Task: estimate the r2SCAN result for Al23Ge6MoO48 [Pm].
Answer: volume 10 Å³/atom

Task: estimate the r2SCAN result for ScNi₄As₂ [No. 136].
Answer: volume 13 Å³/atom